r2SCAN shifted to the HSE06 gap run on AlZrSbO6 [P42nm] finished: refractive index at 589 nm (across c) = 1.93, refractive index at 589 nm (along c) = 2.04
r2SCAN+rVV10 shifted to the HSE06 gap run on magnesium telluride MgTe [P63/mmc] finished: refractive index at 589 nm (across c) = 3.06, refractive index at 589 nm (along c) = 3.12
r2SCAN shifted to the HSE06 gap run on CsH5P2O6 [C2/c] finished: refractive index at 589 nm (along b) = 1.52, refractive index at 589 nm (at 41° from a) = 1.53, refractive index at 589 nm (at 12° from c) = 1.56
r2SCAN shifted to the HSE06 gap run on Li2BeH4 [I-42m] finished: refractive index at 589 nm (across c) = 1.67, refractive index at 589 nm (along c) = 1.70
r2SCAN+rVV10 shifted to the HSE06 gap run on CHKN2 [P212121] finished: refractive index at 589 nm (along a) = 1.75, refractive index at 589 nm (along b) = 1.66, refractive index at 589 nm (along c) = 1.66
r2SCAN shifted to the HSE06 gap run on Zn2NpO2(PO4)2 [C2/m] finished: refractive index at 589 nm (nearly perpendicular to the ab plane) = 1.80, refractive index at 589 nm (along b) = 1.91, refractive index at 589 nm (at 9° from a) = 1.91
r2SCAN+rVV10 shifted to the HSE06 gap run on calcium indium tin chloride CaIn2SnCl6 [R3] finished: refractive index at 589 nm (across c) = 2.12, refractive index at 589 nm (along c) = 2.11
r2SCAN shifted to the HSE06 gap run on Cs2Pu3O8(TeO3)2 [P-1] finished: refractive index at 589 nm (at 7° from c) = 1.92, refractive index at 589 nm (at 31° from b) = 1.96, refractive index at 589 nm (at 18° from a) = 2.07
r2SCAN shifted to the HSE06 gap run on Ca2CmSbO6 [Pc] finished: refractive index at 589 nm (nearly perpendicular to the ab plane) = 1.92, refractive index at 589 nm (along b) = 1.94, refractive index at 589 nm (at 7° from a) = 1.95
r2SCAN+rVV10 shifted to the HSE06 gap run on beryllium indium chloride BeInCl3 [C2/m] finished: refractive index at 589 nm (at 13° from c) = 1.98, refractive index at 589 nm (at 16° from a) = 2.01, refractive index at 589 nm (along b) = 2.02
r2SCAN shifted to the HSE06 gap run on Rb2GaB5O10·4H2O [C2221] finished: refractive index at 589 nm (along a) = 1.49, refractive index at 589 nm (along b) = 1.50, refractive index at 589 nm (along c) = 1.52
r2SCAN shifted to the HSE06 gap run on Ta3Sb(PO4)6 [R3] finished: refractive index at 589 nm (across c) = 1.82, refractive index at 589 nm (along c) = 1.81
r2SCAN shifted to the HSE06 gap run on CsPTeO5 [P-1] finished: refractive index at 589 nm (at 42° from b) = 1.68, refractive index at 589 nm (at 19° from a) = 1.79, refractive index at 589 nm (at 45° from c) = 1.83
r2SCAN+rVV10 shifted to the HSE06 gap run on K2UOS3 [Immm] finished: refractive index at 589 nm (along a) = 2.32, refractive index at 589 nm (along b) = 3.33, refractive index at 589 nm (along c) = 3.03
r2SCAN shifted to the HSE06 gap run on Sr6ScGa(BO3)6 [R-3] finished: refractive index at 589 nm (across c) = 1.73, refractive index at 589 nm (along c) = 1.74
r2SCAN+rVV10 shifted to the HSE06 gap run on claudetite (As2O3) [P21/c] finished: refractive index at 589 nm (at 54° from c) = 1.97, refractive index at 589 nm (along b) = 2.00, refractive index at 589 nm (at 16° from a) = 2.04; vs lab value: refractive index = 1.92 (claudetite, at 589 nm, anisotropic crystal)
r2SCAN+rVV10 shifted to the HSE06 gap run on lead sulfide PbS2 [Pnnm] finished: refractive index at 589 nm (along a) = 3.28, refractive index at 589 nm (along b) = 2.82, refractive index at 589 nm (along c) = 3.05
r2SCAN+U shifted to the HSE06 gap run on magnesium manganese iron oxide MgMnFeO4 [P4122] finished: refractive index at 589 nm (across c) = 2.31, refractive index at 589 nm (along c) = 2.24
r2SCAN+rVV10 shifted to the HSE06 gap run on Tl2BiSbTe4 [P2/m] finished: refractive index at 589 nm (at 29° from a) = 6.81, refractive index at 589 nm (at 47° from c) = 7.08, refractive index at 589 nm (along b) = 6.97
r2SCAN shifted to the HSE06 gap run on calcium indium phosphide CaIn2P2 [P63/mmc] finished: refractive index at 589 nm (across c) = 3.60, refractive index at 589 nm (along c) = 3.91
r2SCAN shifted to the HSE06 gap run on Na3LiMo2O8·6H2O [R3c] finished: refractive index at 589 nm (across c) = 1.68, refractive index at 589 nm (along c) = 1.70
r2SCAN shifted to the HSE06 gap run on BaH(OH) [P4/nmm] finished: refractive index at 589 nm (across c) = 1.89, refractive index at 589 nm (along c) = 1.91
r2SCAN+rVV10 shifted to the HSE06 gap run on Pb2HgS2I2 [C2/m] finished: refractive index at 589 nm (along c) = 2.83, refractive index at 589 nm (along b) = 2.92, refractive index at 589 nm (perpendicular to the bc plane) = 2.92
r2SCAN+rVV10 shifted to the HSE06 gap run on CsTl2AcBr6 [R3] finished: refractive index at 589 nm (across c) = 1.91, refractive index at 589 nm (along c) = 1.89
r2SCAN shifted to the HSE06 gap run on Mg2NF [R-3m] finished: refractive index at 589 nm (across c) = 1.95, refractive index at 589 nm (along c) = 1.94
r2SCAN+rVV10 shifted to the HSE06 gap run on Ba2Mg2P3 [C2/m] finished: refractive index at 589 nm (along b) = 3.18, refractive index at 589 nm (at 17° from c) = 3.27, refractive index at 589 nm (at 53° from a) = 3.66
r2SCAN+U shifted to the HSE06 gap run on rubidium chromium oxide RbCr3O8 [C2/m] finished: refractive index at 589 nm (at 15° from c) = 2.14, refractive index at 589 nm (at 23° from a) = 2.20, refractive index at 589 nm (at 9° from b) = 2.23
r2SCAN shifted to the HSE06 gap run on EuHBr [P4/nmm] finished: refractive index at 589 nm (across c) = 2.18, refractive index at 589 nm (along c) = 2.13
r2SCAN+rVV10 shifted to the HSE06 gap run on Sc2CBr2 [R-3m] finished: refractive index at 589 nm (across c) = 3.97, refractive index at 589 nm (along c) = 2.78
r2SCAN shifted to the HSE06 gap run on Ba3P6O6N8 [P-3] finished: refractive index at 589 nm (across c) = 1.90, refractive index at 589 nm (along c) = 1.89
r2SCAN+rVV10 shifted to the HSE06 gap run on C10H15ClN4O2S [P-1] finished: refractive index at 589 nm (at 31° from a) = 1.62, refractive index at 589 nm (at 24° from b) = 2.00, refractive index at 589 nm (at 47° from c) = 2.32
r2SCAN+U shifted to the HSE06 gap run on CaMn2(P2O7)2 [P1] finished: refractive index at 589 nm (at 43° from a) = 1.58, refractive index at 589 nm (at 55° from c) = 1.67, refractive index at 589 nm (at 24° from b) = 1.73